DFT results

Crystal	Case	Functional	Remark	NQCC C_Q for ¹⁷O [MHz]	Electric field gradient asymmetry parameter
InGaZnO4 with an amorphous structure	O atom (bonded to 1 In, 1 Ga and 1 Zn; 3.18 Å from the defect) at an O vacancy holding one H (charge -1; as H on metal; the missing O was bonded to 2 In, 1 Ga and 1 Zn; nearest metals In at 1.6 Å, In at 2.0 Å, Zn at 2.2 Å, Ga at 3.3 Å and Ga at 3.4 Å)	r²SCAN	such values missed their lab check; a learned potential made the glass; metals trap two of the electrons, and in HSE06 such forms are almost never as stable as charge +1	5.74	0.29